compound, space group, theory, magnetic moment [μB per atom]
monoclinic Sn3Cs2S6, C2/m, r2SCAN meta-GGA, 0.00
orthorhombic Ru2Ge3, -, r²SCAN+rVV10, 0.00
Ba2LuIrO6, Fm-3m, r2SCAN meta-GGA, 0.20
tetragonal KTeSe, I-42d, r2SCAN meta-GGA, 0.00
monoclinic Al5Mo, C2/m, r2SCAN meta-GGA, 0.00
orthorhombic Cu2KSb4, Fddd, r²SCAN+rVV10, 0.00
beta-AuSe, -, rev-vdW-DF2, 0.00
Pt2B, P63/mmc, r2SCAN meta-GGA, 0.00